DFT results

Calculations on an O atom (neighbours Ga at 1.83 Å (which has 4 O), Zn at 1.99 Å (4 O), In at 2.06 Å (4 O); 2.72 Å from the defect) at an O vacancy (charge +1; the missing O was bonded to 3 In; nearest metals In at 1.9 Å, In at 2.0 Å, In at 2.6 Å, Ga at 2.9 Å and In at 3.1 Å) in a-InGaZnO<sub>4</sub> at a low density of 5.53 g/cm³ with HSE06 on r2SCAN geometries (remark: a learned potential made the glass; this form is never the stable one in HSE06) yield a s-channel spin population in the atom's projector augmented-wave sphere of 0.006 electrons and a p component of the local spin magnetization in the PAW sphere of 0.078 electrons.